## W3MoCu4O14 (space group P1, #1)
r2SCAN+rVV10 results
remark: doubtful: it includes the strain energy of another functional's geometry
formation energy from the elements: -1.75 eV atom⁻¹